DFT results

Calculations on an In atom (bonded to 5 O at 2.09 to 2.24 Å) in amorphous oxide with a metal composition of In:Ga:Zn = 2:1:3 (quenched, defect-free, sample ID 7) with r2SCAN (remark: such values missed their lab check, which had only other elements; a learned potential made the glass) yield a quadrupole coupling C_Q of ¹¹⁵In of 286 MHz and a field-gradient asymmetry η of 0.32.

With r2SCAN, we obtain for an In atom (bonded to 6 O; to 5 O without the defect; 2.45 Å from the defect) at interstitial H (charge +1; as a hydroxyl; nearest metals Ga at 2.3 Å, Ga at 2.4 Å, In at 2.5 Å, Ga at 3.0 Å and In at 3.0 Å) in amorphous In-Ga mixed oxide with a molar In-to-Ga ratio of 1:2 (remark: such values missed their lab check, which had only other elements; a learned potential made the glass) a quadrupole coupling C_Q of ¹¹⁵In of -207 MHz and a field-gradient asymmetry η of 0.71.

Calculations on an In atom (bonded to 6 O; to 5 O without the defect; 3.29 Å from the defect) at an O vacancy holding one H (charge +1; as H on metal; the missing O was bonded to 2 In and 2 Zn; nearest metals Zn at 1.5 Å, In at 2.2 Å, In at 2.3 Å, Zn at 2.3 Å and Zn at 3.4 Å) in amorphous In-Ga-Zn oxide (In:Ga:Zn = 3:1:1) with r2SCAN (remark: such values missed their lab check, which had only other elements; a learned potential made the glass) yield a quadrupole coupling C_Q of ¹¹⁵In of 281 MHz and a field-gradient asymmetry η of 0.63.

Calculations on an In atom (bonded to 5 O; 2.80 Å from the defect) at interstitial H (charge -1; as H on metal; nearest metals In at 1.7 Å, Ga at 2.7 Å, In at 2.8 Å, Ga at 2.8 Å and Ga at 3.4 Å) in amorphous In-Ga oxide (In:Ga = 1:1) with HSE06 on r2SCAN geometries (remark: such values missed their lab check, which had only other elements; a learned potential made the glass; usually not the lowest form at this charge) yield a quadrupole coupling C_Q of ¹¹⁵In of 168 MHz.

Calculations on an In atom (with a share of the trapped electrons; neighbours O at 2.20, 2.24, 2.25 and 2.26 Å; nearest metal In at 2.98 Å; 2.81 Å from the defect) at interstitial H (charge -1; as a hydroxyl; nearest metals Zn at 2.5 Å, Zn at 2.7 Å, In at 2.8 Å, In at 2.8 Å and In at 2.9 Å) in amorphous In-Zn mixed oxide with a molar In-to-Zn ratio of 5:1 with LAK on r2SCAN geometries (remark: such values missed their lab check, which had only other elements; a learned potential made the glass; it may ionize in a larger cell; metals trap two of the electrons, and in HSE06 such forms are almost never as stable as charge +1) yield a quadrupole coupling C_Q of ¹¹⁵In of 116 MHz and a field-gradient asymmetry η of 0.78.

With r2SCAN, we obtain for an In atom (bonded to 6 O; 3.35 Å from the defect) at an O vacancy (charge 0; the missing O was bonded to 3 In; nearest metals In at 1.7 Å, In at 2.0 Å, In at 2.2 Å, In at 3.2 Å and In at 3.3 Å) in amorphous In-Ga oxide (In:Ga = 2:1) (remark: such values missed their lab check, which had only other elements; a learned potential made the glass) a quadrupole coupling C_Q of ¹¹⁵In of 216 MHz and a field-gradient asymmetry η of 0.07.

With r2SCAN, we obtain for an In atom (bonded to 6 O; 2.92 Å from the defect) at interstitial H (charge +1; as a hydroxyl; nearest metals Zn at 2.2 Å, In at 2.6 Å, In at 2.7 Å, In at 2.7 Å and In at 2.9 Å) in amorphous In-Zn mixed oxide with a molar In-to-Zn ratio of 1:1 (remark: such values missed their lab check, which had only other elements; a learned potential made the glass) a quadrupole coupling C_Q of ¹¹⁵In of 184 MHz and a field-gradient asymmetry η of 0.47.

Calculations on an In atom (bonded to 6 O at 2.10 to 2.37 Å) in amorphous oxide with a metal composition of In:Ga:Zn = 1:1:4 (quenched, defect-free, sample ID 6) with r2SCAN (remark: such values missed their lab check, which had only other elements; a learned potential made the glass) yield a quadrupole coupling C_Q of ¹¹⁵In of 166 MHz and a field-gradient asymmetry η of 0.76.

With HSE06 on r2SCAN geometries, we obtain for an In atom (bonded to 5 O; 3.33 Å from the defect) (the lower in coupling of 2 such) at an O vacancy holding two H (charge 0; as two H on metals; the missing O was bonded to 1 In and 3 Zn; nearest metals In at 2.0 Å, Zn at 2.1 Å, Zn at 2.1 Å, Zn at 2.3 Å and In at 3.3 Å) in amorphous In-Zn mixed oxide with a molar In-to-Zn ratio of 1:3 (remark: such values missed their lab check, which had only other elements; a learned potential made the glass) a quadrupole coupling C_Q of ¹¹⁵In of 110 MHz.

Calculations on an In atom (bonded to 6 O at 2.04 to 2.24 Å) in amorphous oxide with a metal composition of In:Ga:Zn = 2:1:2 (quenched, defect-free, sample ID 6) with HSE06 on r2SCAN geometries (remark: such values missed their lab check, which had only other elements; a learned potential made the glass) yield a quadrupole coupling C_Q of ¹¹⁵In of -218 MHz.

Calculations on an In atom (bonded to 6 O; 3.30 Å from the defect) at interstitial H (charge -1; as H on metal; nearest metals In at 1.8 Å, In at 2.0 Å, In at 2.9 Å, In at 3.1 Å and In at 3.1 Å) in amorphous In2O3 with HSE06 on r2SCAN geometries (remark: such values missed their lab check, which had only other elements; a learned potential made the glass; usually not the lowest form at this charge; includes a lasting rearrangement of the glass) yield a quadrupole coupling C_Q of ¹¹⁵In of 175 MHz.

Calculations on an In atom (bonded to 5 O; 3.53 Å from the defect) at interstitial H (charge -1; as H on metal; nearest metals Ga at 1.7 Å, Zn at 1.7 Å, Ga at 2.5 Å, In at 3.5 Å and In at 3.6 Å) in amorphous In-Ga-Zn oxide (In:Ga:Zn = 2:3:1) with HSE06 on r2SCAN geometries (remark: such values missed their lab check, which had only other elements; a learned potential made the glass; usually not the lowest form at this charge; includes a lasting rearrangement of the glass) yield a quadrupole coupling C_Q of ¹¹⁵In of 283 MHz.

Calculations on an In atom (bonded to 5 O; 3.99 Å from the defect) at interstitial H (charge +1; as a hydroxyl; nearest metals Zn at 2.3 Å, Zn at 2.5 Å, Zn at 2.8 Å, Ga at 3.1 Å and Zn at 3.1 Å) in amorphous oxide with a metal composition of In:Ga:Zn = 3:1:2 with LAK on r2SCAN geometries (remark: such values missed their lab check, which had only other elements; a learned potential made the glass) yield a quadrupole coupling C_Q of ¹¹⁵In of -156 MHz.

With LAK on r2SCAN geometries, we obtain for an In atom (bonded to 6 O; 3.16 Å from the defect) at interstitial H (charge +1; as a hydroxyl; nearest metals In at 2.4 Å, Zn at 2.5 Å, In at 2.6 Å, In at 2.7 Å and In at 3.0 Å) in amorphous oxide with a metal composition of In:Ga:Zn = 5:1:6 (remark: such values missed their lab check, which had only other elements; a learned potential made the glass; the sign means little, as η is near 1) a quadrupole coupling C_Q of ¹¹⁵In of -127 MHz.

Calculations on an In atom (bonded to 5 O and 1 H; to 6 O without the defect; 2.30 Å from the defect) at an O vacancy holding one H (charge +1; as H on metal; the missing O was bonded to 3 In and 1 Ga; nearest metals Ga at 1.9 Å, In at 2.3 Å, In at 2.5 Å, In at 2.8 Å and In at 3.5 Å) in amorphous oxide with a metal composition of In:Ga:Zn = 10:1:1 with r2SCAN (remark: such values missed their lab check, which had only other elements; a learned potential made the glass) yield a quadrupole coupling C_Q of ¹¹⁵In of -372 MHz and a field-gradient asymmetry η of 0.55.

Calculations on an In atom (neighbours O at 2.11, 2.11, 2.18, 2.19 and 2.32 Å; H at 1.97 Å; nearest metal In at 3.22 Å; 1.97 Å from the defect) at an O vacancy holding one H (charge -1; as H on metal; the missing O was bonded to 3 In; nearest metals In at 1.7 Å, In at 2.3 Å, In at 2.5 Å, In at 3.0 Å and In at 3.0 Å) in amorphous In-Zn mixed oxide with a molar In-to-Zn ratio of 2:1 with r2SCAN (remark: such values missed their lab check, which had only other elements; a learned potential made the glass; the structure isn't a minimum in HSE06; it may ionize in a larger cell; metals trap two of the electrons, and in HSE06 such forms are almost never as stable as charge +1) yield a quadrupole coupling C_Q of ¹¹⁵In of 268 MHz and a field-gradient asymmetry η of 0.15.

With r2SCAN, we obtain for an In atom (bonded to 6 O; 2.63 Å from the defect) at interstitial H (charge -1; as a hydroxyl; nearest metals Zn at 2.4 Å, Zn at 2.4 Å, In at 2.6 Å, Zn at 2.7 Å and In at 2.9 Å) in amorphous In-Zn mixed oxide with a molar In-to-Zn ratio of 1:5 (remark: such values missed their lab check, which had only other elements; a learned potential made the glass; it may ionize in a larger cell; metals trap two of the electrons, and in HSE06 such forms are almost never as stable as charge +1) a quadrupole coupling C_Q of ¹¹⁵In of 197 MHz and a field-gradient asymmetry η of 0.49.

Calculations on an In atom (bonded to 6 O; 3.70 Å from the defect) at an O vacancy with one H 4.2 Å away (charge -1; as H on metal; the missing O was bonded to 1 In and 2 Ga; the metals nearest to the vacant site are Zn at 1.7 Å, In at 1.8 Å, In at 2.3 Å, In at 2.4 Å and Ga at 3.5 Å) in amorphous oxide with a metal composition of In:Ga:Zn = 4:1:1 with r2SCAN (remark: such values missed their lab check, which had only other elements; a learned potential made the glass; metals trap two of the electrons, and in HSE06 such forms are almost never as stable as charge +1) yield a quadrupole coupling C_Q of ¹¹⁵In of -160 MHz and a field-gradient asymmetry η of 0.45.

Calculations on an In atom (bonded to 6 O; 2.97 Å from the defect) at interstitial H (charge -1; as a hydroxyl; nearest metals Ga at 2.4 Å, In at 2.6 Å, In at 2.7 Å, In at 2.8 Å and In at 2.9 Å) in amorphous In-Ga mixed oxide with a molar In-to-Ga ratio of 3:1 with LAK on r2SCAN geometries (remark: such values missed their lab check, which had only other elements; a learned potential made the glass; metals trap two of the electrons, and in HSE06 such forms are almost never as stable as charge +1; includes a lasting rearrangement of the glass; the sign means little, as η is near 1) yield a quadrupole coupling C_Q of ¹¹⁵In of 232 MHz.

With LAK on r2SCAN geometries, we obtain for an In atom (bonded to 5 O; 3.65 Å from the defect) at an O vacancy with one H 2.4 Å away (charge -1; as H on metal; the missing O was bonded to 2 In, 1 Ga and 1 Zn; the metals nearest to the vacant site are In at 1.7 Å, Ga at 1.9 Å, Zn at 2.3 Å, In at 2.6 Å and Zn at 3.4 Å) in amorphous In-Ga-Zn oxide (In:Ga:Zn = 1:3:6) (remark: such values missed their lab check, which had only other elements; a learned potential made the glass; it may ionize in a larger cell; metals trap two of the electrons, and in HSE06 such forms are almost never as stable as charge +1) a quadrupole coupling C_Q of ¹¹⁵In of 244 MHz.

With r2SCAN, we obtain for an In atom (bonded to 5 O; 2.27 Å from the defect) at an O vacancy (charge +2; the missing O was bonded to 3 In and 1 Ga; nearest metals In at 2.2 Å, In at 2.3 Å, Ga at 2.4 Å, In at 2.5 Å and In at 3.3 Å) in amorphous oxide with a metal composition of In:Ga:Zn = 2:1:1 (remark: such values missed their lab check, which had only other elements; a learned potential made the glass) a quadrupole coupling C_Q of ¹¹⁵In of 350 MHz and a field-gradient asymmetry η of 0.78.

Calculations on an In atom (bonded to 5 O and 1 H; to 6 O without the defect; 1.96 Å from the defect) at an O vacancy holding one H (charge -1; as H on metal; the missing O was bonded to 1 In, 1 Ga and 1 Zn; nearest metals Zn at 1.5 Å, In at 2.1 Å, Ga at 2.5 Å, Zn at 3.3 Å and Zn at 3.4 Å) in amorphous oxide with a metal composition of In:Ga:Zn = 5:1:3 with HSE06 on r2SCAN geometries (remark: such values missed their lab check, which had only other elements; a learned potential made the glass; it may ionize in a larger cell; metals trap two of the electrons, and in HSE06 such forms are almost never as stable as charge +1) yield a quadrupole coupling C_Q of ¹¹⁵In of -121 MHz.

Calculations on an In atom (with a share of the trapped electrons; neighbours O at 2.13, 2.14, 2.37 and 2.54 Å; nearest metal In at 2.88 Å; 3.0 Å from the defect) at interstitial H (charge -1; as a hydroxyl; nearest metals Zn at 2.4 Å, Zn at 2.6 Å, Ga at 2.7 Å, In at 2.7 Å and In at 3.0 Å) in amorphous In-Ga-Zn oxide (In:Ga:Zn = 3:2:1) with LAK on r2SCAN geometries (remark: such values missed their lab check, which had only other elements; a learned potential made the glass; metals trap two of the electrons, and in HSE06 such forms are almost never as stable as charge +1; includes a lasting rearrangement of the glass) yield a quadrupole coupling C_Q of ¹¹⁵In of 454 MHz and a field-gradient asymmetry η of 0.65.

With LAK on r2SCAN geometries, we obtain for an In atom (bonded to 6 O; 3.10 Å from the defect) at interstitial H (charge -1; as a hydroxyl; nearest metals Ga at 2.3 Å, Ga at 2.5 Å, Ga at 2.5 Å, Ga at 2.6 Å and Ga at 2.7 Å) in amorphous In-Ga-Zn oxide (In:Ga:Zn = 1:4:1) (remark: such values missed their lab check, which had only other elements; a learned potential made the glass; it may ionize in a larger cell; metals trap two of the electrons, and in HSE06 such forms are almost never as stable as charge +1) a quadrupole coupling C_Q of ¹¹⁵In of -82 MHz.